Q: What does HISS give for interstitial H in amorphous In-Sn oxide (In:Sn = 5:1) (155-atom sample no. 3, Fermi level at the conduction band minimum, against ½H2) (remark: a learned potential made the glass; not checked against measurements; includes a lasting rearrangement of the glass)?
A: The energy of formation at the most favourable site as a hydroxyl group with two neighbouring trapped electrons (charge -1) is -0.65 eV.